DFT results

When Nb2Cr3Mo (R-3m, #166) is calculated with r²SCAN, the mass density is 8.284 g/cm³, the mean distance to the closest neighbouring atom is 2.627 angstrom, the cell length a is 4.960 angstrom, the length of lattice vector c is 12.36 angstrom, the avg. distance from Cr to its 6 NNs is 2.489 angstrom and the avg. distance from Mo to its 6 NNs is 2.508 angstrom.
When Ir3Rh5Co8 (P3m1, #156) is calculated with PET-OMat-S (machine-learned potential), the E_f is 0.07 eV atom⁻¹.
We ran GGA-PBEsol on Bi at the Ge position (Bi_Ge) in ZrGeO4 (C2/c, #15) (1 out of 4) (remark: doubtful: it relaxed to a cell whose proportions differ from the given one's by over 8%) and found that its total magnetization of the cell is 0.764 Bohr magnetons and its maximum local spin moment is 0.148 Bohr magnetons.
We ran GGA-PBEsol on As substituting for Sn in A15 V3Sn (Pm-3n) (1 in 8) and found that its substitution energy is -1.56 eV.
When a neutral Br-on-Pb antisite (Br_Pb) (site 1 of 2) in CsNaPb2Br6 (R3, #146) (40-atom supercell) is calculated with r²SCAN (remark: doubtful: the result may have an error that comes from the set-up or the analysis), the mean outward relaxation of the nearest neighbours around the defect is -0.183 angstrom.
We ran GGA-PBEsol on In3P2Sb (Cm, #8) and found that its theoretical energy band gap is 0.00 eV.
When a neutral vanadium-on-Hf antisite in HfTi2VN4 (P4mm, #99) (32-atom supercell) is calculated with HISS, the total magnetization of the cell is 5.896 Bohr magnetons and the maximum local spin moment is 2.047 Bohr magnetons.
We ran HSE on a neutral N interstitial (N_i) in La5Ag2Sb (I4/mcm, #140) (32-atom cell, chemical potentials of the pure elements) (remark: doubtful: it includes the strain energy of another functional's geometry) and found that its formation enthalpy is -2.56 eV.